Formula, Symmetry, Case, Theory, Result
AlBiMg2O6, R3, electron carriers, HSE06+SOC, Seebeck coefficient S at T = 300 K and doping concentration 1e+18 cm⁻³ -390 μV K⁻¹; Seebeck coefficient S at T = 300 K and doping concentration 1e+19 cm⁻³ -201 μV K⁻¹; Seebeck coefficient S at T = 300 K and doping concentration 1e+20 cm⁻³ -64 μV K⁻¹
AgTi2, I4/mmm, -, r2SCAN, Ti RMS displacement per axis at 0 K 0.043 Å; Ag RMS displacement per axis at 0 K 0.040 Å
Mn3Fe3Si2, R3m, -, r2SCAN, "maximum phonon frequency 364 cm^-1; ⟨ωph⟩ 234 cm^-1; first-moment Debye temperature 448 K; widest gap in the phonon density of states 0 cm^-1; ZPVE 43.5 meV atom⁻¹; constant-volume specific heat (Cv, 298 K) 0.458 kJ/(kg K)"
Bi2KNa2Rb3, P3m1, temperature: 300 K, r²SCAN+rVV10, 50% thermal conductivity accumulation frequency at 100 nm grain size 29 cm^-1; 90% thermal conductivity accumulation frequency at 100 nm grain size 57 cm^-1
tetragonal scheelite bismuth orthovanadate, -, -, r2SCAN, bismuth phonon band centre 79 cm^-1; vanadium phonon band centre 398 cm^-1; oxygen phonon band centre 397 cm^-1
cerussite (lead carbonate), -, -, r2SCAN, mean force-constant self-term for Pb 77 N/m; mean force-constant self-term for C 847 N/m; mean force-constant self-term for O 355 N/m
Cs4FeO3, P-1, temperature: 300 K, r²SCAN+U+rVV10, median mean free path Λ of thermal energy carriers 8.4 nm; median phonon group velocity (heat-carrying modes) 1.3 km/s; median lifetime of heat-carrying phonons 5.6 ps
BaF10Te2, C2/c, -, r²SCAN+rVV10 and r²SCAN, vibrational frequency with the highest IR intensity 418 cm^-1; integrated IR intensity (strongest peak) 533 km/mol; ΣI_IR 3946 km/mol; highest polar longitudinal optical phonon frequency 628 cm^-1